Formula	Space group	System	Method	d_min(Pd–Si), q = +1 [Å]	Palladium displacement from the lattice site in the +1 charge state [Å]
zinc blende GeSi	No. 216	palladium atom occupying a germanium lattice site	DD-RSH-CAM	2.36	0.07